{"compound": "NiRuSi2", "space_group": "P21", "system": "(100) surface, non-spin-polarized", "method": "r2SCAN", "vacuum work function [eV]": 4.62}
{"compound": "RaNbO3", "space_group": "Pm-3m", "system": "(111) surface", "method": "r2SCAN", "vacuum work function [eV]": 2.85}
{"compound": "Nb3S4", "space_group": "P-1", "system": "(011) surface", "method": "r2SCAN+rVV10", "vacuum work function [eV]": 4.54}
{"compound": "AgWO3", "space_group": "Pm-3m", "system": "(221) surface", "method": "r2SCAN", "vacuum work function [eV]": 4.44}